We ran r²SCAN on Al on Si's site with added H near the interface of SiO2 on the polar faces of 4H-SiC (3.2 Å into the 4H-SiC from interface 1, the Si face, (0001), of 4H-SiC against SiO2) (remark: one site in one model; not checked against measurements) and found that its passivation reaction energy Er w.r.t. H2 molecules, with the Fermi energy at the centre of the 4H-SiC band gap (negative values exothermic) is 0.90 eV.
When interstitial Ru in diamond cubic silicon (space group Fd-3m) (spin magnetic moments of 1 and 2 μB in charge states +1 and 0, respectively) is calculated with DD-r²SCAN + one-dimensional multiphonon theory with HSE06 coupling (remark: from an extrapolated curve; other routes probably dominate; such values missed their lab check badly, and real capture can be far faster), the hole-capture cross section of the 0 charge state at 300 K, direct multiphonon process is 8.8e-18 cm².
When a Ga atom (bonded to 4 O; to 5 O without the defect; 3.09 Å from the defect) at interstitial H (charge -1; as a hydroxyl; nearest metals In at 2.5 Å, In at 2.6 Å, In at 2.7 Å, In at 2.7 Å and In at 3.0 Å) in amorphous oxide with a metal composition of In:Ga:Zn = 10:1:1 is calculated with r²SCAN (remark: not checked against measurements; a learned potential made the glass; it may ionize in a larger cell; metals trap two of the electrons, and in HSE06 such forms are almost never as stable as charge +1; includes a lasting rearrangement of the glass; without the cell's charged background, about 0.2 eV higher per unit of positive charge; with the core hole its sign may differ), the initial-state Ga 1s core-level binding energy shift relative to the Ga average in the defect-free film is 0.04 eV and the initial-state Ga 1s core-level binding energy shift relative to the same atom in the defect-free structure is 0.01 eV.
We ran TASK on a single Si vacancy in the near-interface region of Si4O5N2 on (001)-oriented Si (3.4 Å into the Si from interface 1, at a site bonded to 4 Si) (remark: one site in one model; a nearby site is lower; a lower state of another sort isn't counted; not converged with the cell's size; the same calculation in HSE06 missed its lab check) and found that its -1/-2 trap level above the silicon valence band edge is 0.99 eV.
When the gas-phase reaction In(CH3O)(CH3)2 + CH3OH → In(CH3O)2(CH3) + CH4 is calculated with PBE0-D3(BJ)//ωB97X-D3(BJ) (remark: the same calculation in ωB97M-V missed its lab check on activation energies), the enthalpy barrier at 298 K with respect to the free reactants on the singlet potential energy surface is 46.2 kJ mol⁻¹.
When a substitutional K impurity at the Sb site in antimonselite (antimony(III) selenide) (4c Wyckoff site, 6 Se neighbors, mean distance 2.95 Å) is calculated with r²SCAN+rVV10 with HSE06 band edges, the ε(0/2-) − Ev is 0.36 eV and the Ec − ε(0/2-) is 1.05 eV.
When C on Ga's site with added H near the interface of Al2O3 on GaN(0001) (d = 3.3 Å into GaN, interface 1: Ga-polar GaN(0001)/Al2O3) is calculated with TASK (remark: one site in one model; one charge is only metastable; the passivant doesn't stay bonded at the defect; includes a wider rearrangement of the stack; the same calculation in HSE06 missed its lab check), the +3/+2 trap level above the GaN valence band edge is -1.14 eV.
When the reaction MoO2(acac)2* → MoO2(CH3C(O)CC(CH3)O)(acac)* + H* on Mo(110) precovered with 9.1 NH per nm² (1.75 nm² cell, acac: acetylacetonate) is calculated with harmonic transition-state theory on rev-vdW-DF2 (remark: this method missed its lab check on clean surfaces' barriers; the layer has a lower arrangement that the search missed; the layer rearranges into a higher form than its reference, and a lower one may exist; any barrier to entering the layer is left out; may be too fast, as any rise to the separated fragments isn't counted), the log10 of the reactive uptake coefficient at 300 °C, excluding site blocking by the layer is 0.0.
We ran ωB97M-V/SMD//B3LYP-D4 on germanium–germanium bond cleavage of GeH(OH)2–GeH3 by acid hydrolysis with H3O⁺ in water, modelling germanium (3 extra explicit H2O, [etchant] = 1 M, direct route, no adduct) (remark: this method missed its lab check; the change with temperature is unreliable; probably too high, as the hydronium must stay beside the bond; ωB97M-V's barriers for Ge and SiGe are far above those from measured etch rates) and found that its effective activation Gibbs energy at 80 °C (maximum rise above the lowest preceding minimum, reactants included) is 205.8 kJ mol⁻¹, its base-10 logarithm of the per-bond Eyring rate in s⁻¹ at 80 °C and an etchant concentration of 1 mol L⁻¹ is -17.6, its effective activation Gibbs energy at 160 °C (maximum rise above the lowest preceding minimum, reactants included) is 223.9 kJ mol⁻¹ and its base-10 logarithm of the per-bond Eyring rate in s⁻¹ at 160 °C and an etchant concentration of 1 mol L⁻¹ is -14.0.
We ran ωB97M-V/SMD//B3LYP-D4 on the first intermediate of Al–N bond scission in AlCl2(H2O)-NH2 (AlN cluster model) by H3PO4 in water (3 further explicit waters, etchant at 1 mol/L, a path on which the metal first binds the new group; at this point: with the bond whole and a new group other than water on the metal) and found that its Al–N(leaving group) Wiberg bond index is 0.39, its IAO net charge q(Al) of the central atom is 1.20 e and its intrinsic atomic orbital (IAO) charge of the departing nitrogen is -0.80 e.
We ran ωB97M-V/C-PCM//B3LYP-D4 on the aqueous cleavage of the Ge-O bond of Ge(OH)-OGeOH (a cluster model of GeO) by acid hydrolysis with H3O⁺ (3 further explicit waters, etchant at 1 mol/L, associative path) (remark: this method missed its lab check) and found that its relative Gibbs energy of the pre-reactive complex (25 °C, separated reactants as zero) is 28.8 kJ mol⁻¹, its Gibbs free energy of the first transition state (Ge-O bond formation) relative to the separated reactants at 25 °C is 33.5 kJ mol⁻¹, its free-energy difference at 25 °C (first intermediate, an adduct, minus separated reactants) is -2.3 kJ mol⁻¹, its G_rel of the 2nd TS (H transfer, 25 °C, reference: reactants at infinite separation) is 7.3 kJ mol⁻¹, its G(INT2, adduct) − G(separated reactants) at 25 °C is -5.8 kJ mol⁻¹ and its Int3 adduct free energy vs. free reactants (25 °C) is 12.2 kJ mol⁻¹.
We ran r²SCAN on vacancy-mediated migration of Mn in NbB2 (niobium diboride) (space group P6/mmm) (Nb-site substitutional–vacancy pair, vacancy also on the Nb site) and found that its Bader charge of Mn in the lowest-energy configuration is 1.06 e, its local magnetic moment on Mn in the most stable configuration is 3.56 μB, its relaxation volume Ω_rel of the lowest-energy state is -6.2 Å³, its nearest manganese-boron separation in the lowest-energy state is 2.42 angstrom and its nearest manganese-niobium separation in the lowest-energy state is 3.10 angstrom.
When an N atom (bonded to 2 C and Sn; one of 2 alike) of intact adsorbed Sn(NMe2)4 on hydroxylated m-ZrO2(-111) slab with 4.5 bridge-bonded OH per nm² of surface (θ = 0.75 nm⁻²) is calculated with PBEsol ΔSCF on r²SCAN+rVV10 geometries (remark: its lab check passed, but had no case like this; a bond of the surface opens), the N 1s BE (vs. E_vac of the adsorbate-free surface, one-point calibration to experiment) is 402.28 eV.
We ran RPBE on diffusion of the Si vacancy along the coincidence interface of Si-terminated CoSi2(111) with Ti(0001) (heterointerface cell of 7:12 surface cells at 10.9°, Ti lattice strained to fit by -2.2% and -2.2%) (remark: the same calculation in r2SCAN missed its lab check; an idealized interface; metastable, as the host can rebuild around the defect; not relaxed in its magnetic state; the interface was relaxed in a higher electronic state) and found that its defect segregation energy with respect to bulk CoSi2 (negative = bound) is -0.49 eV.
We ran HSE06 on interstitial Ge in HfSiO4 (hafnium orthosilicate) (space group I41/amd) (at the global minimum of its migration energy profile) (remark: depends on the cell's size; a rival form or path lies close; not checked against measurements) and found that its lowest eigenvalue of the elastic dipole tensor in charge state +4, with the Fermi level at the VBM (positive for lattice expansion) is 20.3 eV, its middle eigenvalue of the elastic dipole tensor, charge state +4, EF at the valence band maximum (positive for lattice expansion) is 23.5 eV and its largest principal value of the elastic dipole tensor in charge state +4 with the Fermi level at the VBM (positive for lattice expansion) is 29.5 eV.
We ran DD-PBE0 on HSE06 geometries on a substitutional Si impurity at the Al site complexed with interstitial N in wurtzite aluminum nitride (charge -1, spin 1/2, about C1 symmetry, nucleus: Si with 4 N at 1.71 to 1.85 Å, part of the defect and with the most spin) (remark: this charge is never the stable one; the isotropic part lacks core polarization) and found that its Fermi-contact hyperfine coupling a for silicon-29 is -333 MHz and its b(²⁹Si) (A∥ = a + 2b) is -29.4 MHz.